compound  symmetry  method  remark  formation energy [eV per atom]  measured
Pb2Cd2SnS5  I4mm  r2SCAN  -  -0.60  -
Sc2Co3Si  P6_3/mmc  PET-OMat-S (machine-learned potential)  -  -0.60  -
Sc5Hf3N8  R-3m  r2SCAN+rVV10  doubtful: it includes the strain energy of another functional's geometry  -2.24  -
TiNb4  C2/m  PET-OMat-S (machine-learned potential)  -  0.01  -
Sn3Pb3Se2Te4  Cm  rev-vdW-DF2  -  -0.40  -
Ti3MoZn2  Cmmm  PBEsol  -  -0.22  -
PtZn2Al  P6_3/mmc  r2SCAN  -  -0.58  -
double perovskite Ba2NiMoO6  -  HSE06  -  -2.45  -
Li2CaMgI6  R3  PBEsol  -  -1.45  -
Mg2Ni  Fm-3m  PBEsol  -  0.09  Mg2Ni (P6222): formation enthalpy -51.9 kJ/mol
Cd4Zn2Se5Te  P3m1  BEEF-vdW  -  -0.58  -
Al5NAs2Sb2  R3m  r2SCAN  -  -0.29  -
Al7Bi3As2Sb2  R3m  MS-PBEl  doubtful: it includes the strain energy of another functional's geometry  -0.13  -
TiAgAl  P6_3/mmc  r2SCAN  -  -0.17  -
Cd2Zn2SeTe3  P3m1  MACE-MPA-0 (machine-learned potential)  -  -0.49  -
Cu2SnTe3  Cmc21  PBEsol  -  -0.08  Cu2SnTe3 (phase not stated): formation enthalpy -118.7 kJ/mol (298 K, EMF)
Pb2Cd4SSe5  P3m1  WC  doubtful: it includes the strain energy of another functional's geometry  -0.46  -
Al6Pd5Ni  Immm  PBEsol  -  -0.85  -
In6TeSe2S3  P3m1  rev-vdW-DF2  -  -0.49  -
CuMn2InTe4  I-42m  LDA  doubtful: it includes the strain energy of another functional's geometry  -0.05  -
Au2CuAsO4  P1  WC  doubtful: it includes the strain energy of another functional's geometry  -0.39  -
CdTiTeO6  P-31m  PBEsol  -  -1.64  -
K2VCl5Br  I4mm  PBEsol  -  -1.56  -
AuTlBr4  C2/m  r2SCAN+rVV10  -  -0.67  -
Mn3Ga  Pmm2  r2SCAN  -  -0.03  -
Hg2Mg4S3Se3  P3m1  MACE-MPA-0+D3(BJ) (machine-learned potential)  -  -0.96  -
Cu2Al2Se2TeS  P1  r2SCAN  -  -0.71  -
Ta3NbW2Co2  Pmm2  PBEsol  -  -0.08  -
Cu6Pd2BiSb  P-6m2  BLYP  doubtful: it includes the strain energy of another functional's geometry  0.30  -
Ti3RuZn2  P4/mmm  HSE06  doubtful: it includes the strain energy of another functional's geometry  -0.43  -
Nb2Ru7Co3  Pm  HSE06  doubtful: it includes the strain energy of another functional's geometry  0.01  -
BaCu2TiS4  I222  AM05  doubtful: it includes the strain energy of another functional's geometry  -1.07  -